At the r2SCAN+D3(BJ) level, the neutral point defect S_Ga in Mg2Ga2S5 [P-3m1] (36-atom cell, from the pure elements) shows a defect formation energy of 3.92 eV.
According to r²SCAN, a neutral Pt-on-In antisite in SrPt2ZnIn [I-4m2] (25-atom cell, from the pure elements) has a defect formation energy of 0.68 eV.
At the r²SCAN level, the neutral point defect Hg_Zn (site 2 of 2) in ordered Cd0.4Hg0.2Zn0.4S [Cm] (30-atom cell, from the pure elements) shows a defect formation energy of 1.54 eV.
According to r²SCAN, the neutral point defect V_S (site 2 of 3) in Mg3Zn3S5Se [Cm] (36-atom cell, from the pure elements) has a defect formation energy of 4.36 eV.
At the PBEsol level, the neutral point defect V_Cu (next to 3 Ag, 2 Au and 3 Sn) in Au4AgCu2Sn5 [P3m1] (36-atom cell, from the pure elements) shows a defect formation energy of 0.32 eV.
According to PBEsol+D3(BJ), the neutral point defect V_S (site 5 of 6) in CdZn5S6 [Cm] (24-atom cell, from the pure elements) (remark: doubtful: it includes the strain energy of another functional's geometry) has a defect formation energy of 3.81 eV.
According to MS0, the neutral point defect V_I (site 3 of 3) in Y2I3 [C2/m] (30-atom cell, I-rich) (remark: doubtful: it includes the strain energy of another functional's geometry) has a defect formation energy of 3.09 eV.
According to PBEsol+D3(BJ), the neutral point defect V_As (site 1 of 3) in GaAl6P4As3 [R3m] (42-atom cell, from the pure elements) (remark: doubtful: it includes the strain energy of another functional's geometry) has a defect formation energy of 3.93 eV.
According to PET-OMat-S (machine-learned potential), the neutral point defect H_i in ordered In0.5Ga0.5F3 [P-31c] (48-atom cell, from the pure elements) has a defect formation energy of 0.13 eV.
At the PBEsol level, the neutral point defect Co_Gd in Gd3CoAlS7 [P63] (24-atom cell, from the pure elements) shows a defect formation energy of 5.58 eV.
According to MACE-MPA-0 (machine-learned potential), a neutral Ge vacancy in Ba4GeP [P4/mmm] (24-atom cell, from the pure elements) has a defect formation energy of 2.28 eV.
At the LDA level, a neutral Ga-on-Ca antisite (next to 12 Ag and 4 Ca) in Ca3Ag8Ga [Cm] (36-atom cell, from the pure elements) (remark: doubtful: it includes the strain energy of another functional's geometry) shows a defect formation energy of 1.37 eV.
At the PBEsol level, the neutral point defect Se_S (site 2 of 2) in a sheet of Pt3TeS4Se (36-atom cell, from the pure elements) shows a defect formation energy of 0.17 eV.
At the mBEEF level, the neutral point defect V_K in elpasolite K2LiAlH6 (40-atom cell, from the pure elements) (remark: doubtful: the cell isn't fully relaxed) shows a defect formation energy of 3.41 eV.
According to PET-MAD-S 1.6 (machine-learned potential), a neutral Pd vacancy (10-fold site) in Ca2Pd6Ge3 [P31m] (33-atom cell, from the pure elements) has a defect formation energy of 1.28 eV.
According to r2SCAN+D3(BJ), the neutral point defect V_Ca in Ca2HgBr6 [C2/m] (27-atom cell, from the pure elements) has a defect formation energy of 8.70 eV.
At the r²SCAN level, the neutral point defect V_Ga in ordered CaIn0.5Ga0.5N [P4mm] (24-atom cell, from the pure elements) (remark: doubtful) shows a defect formation energy of 2.79 eV.
According to PBEsol, the neutral point defect As_Ga (site 2 of 3) in In4Ga3PAs6 [P1] (28-atom cell, from the pure elements) has a defect formation energy of 1.91 eV.
At the r²SCAN level, the neutral point defect Pd_Ti in Ti4PdS8 [I-4m2] (26-atom cell, from the pure elements) shows a defect formation energy of 3.79 eV.
According to PET-MAD-S 1.6 (machine-learned potential), the neutral point defect V_C (site 1 of 2) in Hf8C3N3 [P-1] (28-atom cell, from the pure elements) has a defect formation energy of 2.30 eV.
At the LDA level, the neutral point defect Ga_i in SrAg3Ga [I4mm] (25-atom cell, from the pure elements) (remark: doubtful: it includes the strain energy of another functional's geometry) shows a defect formation energy of -0.07 eV.
At the PBEsol level, the neutral point defect As_Ga in ordered Ga0.25Al0.75P0.25As0.75 [P3m1] (32-atom cell, from the pure elements) shows a defect formation energy of 1.90 eV.
According to PET-OMat-S (machine-learned potential), the neutral point defect V_In in L12 Sc3In (32-atom cell, Sc-rich) has a defect formation energy of 2.11 eV.
At the PBEsol level, the neutral point defect V_Ru (site 2 of 4) in Ti2Ru4PtAl3 [R3m] (30-atom cell, from the pure elements) shows a defect formation energy of 2.59 eV.
According to r²SCAN, the neutral point defect V_La in MgLaPd2 [R-3m] (64-atom cell, from the pure elements) (remark: doubtful) has a defect formation energy of 3.88 eV.
At the OFR2 level, the neutral point defect Pd_Te (next to 3 Pd) in ZrPdTe4 [P-3m1] (24-atom cell, from the pure elements) (remark: doubtful: it includes the strain energy of another functional's geometry) shows a defect formation energy of 1.46 eV.
At the rev-vdW-DF2 level, the neutral point defect Cu_Se (next to 2 Cu and 2 Pd) in PdCu2Se4 [Imma] (28-atom cell, from the pure elements) (remark: doubtful: it includes the strain energy of another functional's geometry) shows a defect formation energy of 1.45 eV.
According to PET-OMAD-S (machine-learned potential), the neutral point defect Sn_Sb (site 2 of 3) in Ba2Sn2Sb3 [P-1] (28-atom cell, from the pure elements) has a defect formation energy of 0.10 eV.
According to PBEsol, the neutral point defect V_Zr in Zr2TiNi4Sb4 [I-42m] (33-atom cell, from the pure elements) has a defect formation energy of 3.90 eV.
According to PBEsol, a neutral Mg vacancy (site 3 of 3) in Mg5Pt6Ni [Immm] (36-atom cell, from the pure elements) has a defect formation energy of 2.76 eV.
According to r²SCAN, a neutral Rh-on-Ge antisite in CaRh2GaGe [I4mm] (25-atom cell, from the pure elements) has a defect formation energy of 2.15 eV.
At the MACE-MPA-0 (machine-learned potential) level, the neutral point defect V_Ge (next to 2 Co and 2 Ru) in La2Co3RuGe4 [P-4m2] (30-atom cell, from the pure elements) shows a defect formation energy of 2.70 eV.